First-principles data

diamond cubic Si (space group Fd-3m), Zn on Si's site next to Zn on Si's site, charge +1, spin 1/2, about C2h symmetry, nucleus: Si with 3 Si at 2.33 to 2.36 Å and 1 Zn at 2.41 Å, 4.05 Å from the atom with the most spin, mean of 4 alike | r2SCAN on HSE06 geometries (remark: probably depends on the cell's size; sensitive to the k-mesh; rough, as it's sensitive to the k-mesh; the isotropic part lacks core polarization) | A_iso(²⁹Si) -7.14 MHz | silicon-29 dipolar hyperfine coupling constant (A∥ − A_iso)/2 -4.13 MHz
4H-silicon carbide, iron atom occupying a silicon lattice site (Fe_{Si}), 4H polytype, charge +1, spin 3/2, on the hexagonal site of Si, about C3v symmetry, nucleus: Si with 4 C at 1.87 to 1.91 Å, 3.09 Å from the atom with the most spin, mean of 6 alike | r2SCAN on HSE06 geometries (remark: the ground state is unsure; the isotropic part lacks core polarization) | A_iso(²⁹Si) -9.30 MHz | silicon-29 dipolar hyperfine coupling constant (A∥ − A_iso)/2 -0.83 MHz
β-silicon nitride, aluminum atom occupying a silicon lattice site next to a carbon atom occupying a silicon lattice site (Al_{Si}–C_{Si}), charge 0, spin 1/2, about C1 symmetry, nucleus: Si with 4 N at 1.72 to 1.74 Å, 1.72 Å from the atom with the most spin, the lower in isotropic coupling's size of 2 such | r2SCAN on HSE06 geometries (remark: the isotropic part lacks core polarization) | A_iso(²⁹Si) 29.8 MHz | silicon-29 dipolar hyperfine coupling constant (A∥ − A_iso)/2 -0.81 MHz